DFT results

1. transition state of the gas-phase oxidative addition Rh(acac) + HBr → RhH(acac)Br, triplet path; acac: acetylacetonate: ωB97X-D3(BJ) Br-H distance (breaking bond) 1.44 Å, Br-H Mayer bond order (breaking bond) 0.91, Rh-Br distance (forming bond) 2.70 Å, Rh-Br Mayer bond order (forming bond) 0.35, Rh-H distance (forming bond) 2.39 Å, Rh-H Mayer bond order (forming bond) 0.04
2. gas-phase abstraction SiH(N(CH3)2)3 + Br → SiH(N(CH2)(CH3))(N(CH3)2)2 + HBr: ωB97X-D3(BJ) Br-H distance (new bond in the second product) 1.42 Å, Br-H Mayer bond order (new bond in the second product) 0.99, Hirshfeld charge on the Br in the second product -0.10 e